Calculated properties

r2SCAN+rVV10 run on C26H10F2N4Se2 (P-1) finished: formation energy = 0.11 eV/atom